Calculated properties

Crystal; System; Functional; Remark; Change in adsorption energy from the clean surface (positive if weaker) [eV]
Ru(Me-amd)2(CO)2 adsorbed on Ru(10-15) precovered with 5.9 Si per nm²; 1.69 nm² cell, Me-amd: N,N'-dimethylacetamidinate; rev-vdW-DF2; "this method missed its lab check on clean surfaces; an adsorbed state may be short-lived; the clean surface was searched harder than the layer; it binds differently on the clean surface"; 3.01